Calculated properties

r²SCAN shifted to the HSE06 gap gives Ho₃PON₄ (space group I4/mcm, #140) a no(589 nm) of 2.48 and an index of refraction along c at a wavelength of 589 nm of 2.50.
DFT (r2SCAN) predicts that CrNi₂Pd (space group P4/mmm, #123) has a volume-normalized absorption cross section of a small nanosphere in water (400–700 nm) of 12 μm²/μm³ and a volume-normalized absorption cross section of a small nanosphere in water (700–1350 nm) of 3.1 μm²/μm³.
r²SCAN+U gives lukechangite-(Ce) (Na₃Ce₂(CO₃)₄F) a bulk/shear modulus ratio of 2.92, a compressional wave velocity of 5.54 km/s, a shear sound velocity of 2.69 km/s, a Debye sound velocity vD of 3.02 km/s, a characteristic Debye temperature Θ of 398 K and a minimal lattice thermal conductivity (k_min) of 1.2 W/(m·K).
DFT (r2SCAN) predicts that Zr₂MnRh (space group P4/mmm, #123) has an interband imaginary permittivity ε″ at 0.5 eV of 42, an interband imaginary permittivity ε″ at 0.75 eV of 41, an interband imaginary permittivity ε″ at 1 eV of 34, an interband imaginary permittivity ε″ at 1.25 eV of 29, an interband imaginary permittivity ε″ at 1.5 eV of 24 and an interband imaginary permittivity ε″ at 2 eV of 18.
r²SCAN+U gives AgCdMnCl₆ (space group P-31c, #163) an electronic DOS at the Fermi energy of 0.25 per eV per atom.
DFT (r2SCAN) predicts that Li₂BeH₄ (space group P2₁/c, #14) has an effective mass of electrons of 0.71 m_e.
DFT (r2SCAN) predicts that CoInNbS₃ (space group P2₁/m, #11) has a Co–S nearest-neighbor distance of 2.24 Å, a Nb–S nearest-neighbor distance of 2.40 Å and an In–S nearest-neighbor distance of 2.92 Å.
DFT (r2SCAN) gives Ca4UN4 (space group C2/m) an enthalpy of formation of -1.33 eV per atom.
DFT (r2SCAN) gives NbPd₆Au₂ (space group P4₂/mnm, #136) an enthalpy of formation of -0.28 eV per atom.
r²SCAN+rVV10 gives SrScP (space group P4/nmm) an electronic DOS at the Fermi energy of 0.47 per eV per atom.
r²SCAN shifted to the HSE06 gap predicts that Fr₃TeF₈ (space group I-42m, #121) has a no(589 nm) of 1.55 and an index of refraction along c at a wavelength of 589 nm of 1.51.
r²SCAN+rVV10 gives TlBaPS4 (space group P21/m) a ΔE_hull of 0.0 meV atom⁻¹, a cohesive energy Ec of 4.05 eV per atom, a crystal density of 4.45 g/cc and a ΔHf (incl. SOC) of -1.111 eV per atom.
r²SCAN+rVV10 gives CuMnTe4 (space group P21/c) a partial DOS of Cu 3d states at EF per eV and Cu atom of 0.28, a partial DOS of Mn 3d states at EF per eV and Mn atom of 0.18, a partial DOS of Te 5s states at EF per eV and Te atom of 0.007 and a partial DOS of Te 5p states at EF per eV and Te atom of 0.36.
DFT (r2SCAN) predicts that ZrAg2 (space group I4/mmm) has a reflectance at 450 nm of 48 %, a reflectance at 550 nm of 55 %, a reflectance at 633 nm of 57 % and a reflectance at 650 nm of 57 %.
r²SCAN+rVV10 predicts that Ag₂Al₂TeSe₃ (space group C2, #5) has an Al–Se nearest-neighbor distance of 2.40 Å, an Al–Te nearest-neighbor distance of 2.60 Å and an Ag–Se nearest-neighbor distance of 2.64 Å.
DFT (r2SCAN) gives ScTi₂Zn₉ (space group R-3m, #166) a shear elastic modulus of 69.9 GPa, a modulus of elasticity of 172 GPa, a Poisson coefficient of 0.23, a crystal density of 6.66 g/cc, a bulk modulus of 107 GPa and a universal anisotropy factor AU of 0.01.